DFT results

Q: What does r2SCAN with HSE06 band edges give for O on F's site in CaIn2F8 (C2/m) (site 8j at 0.14 0.19 0.32) (remark: further charges may be stable)?
A: The N_unpaired (q = +3) is 0.00, the N_unpaired (q = +2) is 1, the N_unpaired (q = +1) is 0.00, the N_unpaired (q = 0) is 1 and the N_unpaired (q = -1) is 0.00.

Q: What does r2SCAN with HSE06 band edges give for an In_Cu center in Cu2In2Se3S (C2) (in the growth that favours it most) (remark: further charges may be stable)?
A: The energy of formation for net charge +2 with the electron chemical potential at the VBM is -0.51 eV, the energy of formation for net charge +1 with the electron chemical potential at the VBM is 0.34 eV and the energy of formation for net charge 0 with the electron chemical potential at the VBM is 1.22 eV.

Q: What does r2SCAN give for the (201) surface plane of CuO (P4_2/mmc) (outermost layer O, subsurface Cu)?
A: The WF is 5.79 eV.
When CuO (C2/c) is measured, the work function is 5.34 eV (photoelectric threshold of semiconductor, surface possibly not fully clean).

Task: estimate the r2SCAN with HSE06 band edges result for a Pm_Cu center in LiCuCO3 (P2_1/c) (remark: further charges may be stable).
Answer: number of unpaired electrons outside 4f shells in charge state +2 0.00, number of unpaired electrons outside 4f shells in charge state +1 1 and number of unpaired electrons outside 4f shells in charge state 0 0.00

Task: estimate the DD-RSH-CAM result for a V_N center in C4H6AgN3 (I-42d).
Answer: ε(0/+1) − Ev 2.45 eV, donor ionization energy (0/+1) 3.99 eV, acceptor ionization energy (−1/0) 4.66 eV and Ec − ε(−1/0) 1.79 eV

Q: What does HSE06 give for a Mo_V center in VO(PO4) (P4/n) (remark: further charges may be stable)?
A: The ε(0/+1) − Ev is 1.83 eV and the donor ionization energy (0/+1) is 1.27 eV.

Q: What does HSE06 give for the (010) surface plane of Sr2ZnF6 (Cmce) (outermost layer F, subsurface Sr, from the bulk band edges)?
A: The ionisation energy is 8.31 eV.

Q: What does r2SCAN+rVV10 give for MnNb2Te6 (C2/m)?
A: The monolayer thickness excluding van der Waals radii is 4.02 Å, the interlayer distance in the bulk crystal is 6.49 Å and the shortest interlayer contact is 3.68 Å.